Calculated properties

* the reaction CH3C(CH2)2NH2* → CH3C(CH)(CH2)NH2* + H* on Pt(111): rev-vdW-DF2 stretched C-H bond length in the TS geometry (bond breaking) 1.62 Å, imaginary frequency of the transition state (magnitude, rigid slab) 832 cm⁻¹, net adsorbate charge at the transition state from Bader analysis 0.14 e, ZPE difference between transition state and initial state -0.16 eV